{"compound": "hydroxylated α-cristobalite SiO2(101) (single silanols, 4.9 OH/nm²)", "system": "band of the bend of OH bonded to Si (mixed with the Si-O stretch of OH bonded to Si; motion of the slab's own bonds; the higher in wavenumber of 2 such; one mode per cell) at the reacting site before the step O-MoOCl3* + H2O → O-MoOCl2(OH)* + HCl (earlier: MoOCl4 binds at O-H and loses Cl as HCl), 1.6 nm² cell", "method": "rev-vdW-DF2", "remark": "such values missed their lab check in r2SCAN+rVV10", "harmonic wavenumber [cm-1]": 933}